Calculated properties

When the (100) surface of GaAl4P5 [I-4] (13.1 Å film) is calculated with SevenNet-0 (machine-learned potential), the surface energy is 1.3 J m⁻².

We ran SevenNet-l3i5 (machine-learned potential) on LaO (110) [Fm-3m] (10.8 Å film) and found that its surface energy is 0.8 J m⁻².

When the (001) surface of ZrTi2N3 [Immm] (4.6 Å film) is calculated with PET-MAD-S 1.6 (machine-learned potential), the surface energy is 3.3 J m⁻².

We ran PBEsol on Ga3AsBi2 (010) [Imm2] (6.5 Å film) and found that its surface energy is 0.5 J m⁻².